crystal & system & functional & remark & NQCC C_Q for ¹⁷O [MHz] \\
\hline
amorphous form of InGaZnO$_{4}$ & O atom (bonded to 1 In and 2 Ga; 3.40 Å from the defect) at an O vacancy (charge +2; the missing O was bonded to 1 In and 2 Zn; nearest metals In at 2.2 Å, Zn at 2.4 Å, Zn at 2.5 Å, Ga at 2.7 Å and Ga at 2.8 Å) & HSE06 on r²SCAN geometries & such values missed their lab check; a learned potential made the glass & 5.69 \\